Simulation summary

LiSnAs (space group R-3m), -3% biaxial strain in the (10-10) plane by HSE06 => calculated band gap 0.00 eV
GeSi2 (space group #141), uniaxial strain ∥ [100]: -1% by HSE06 => calculated smallest direct gap 1.047 eV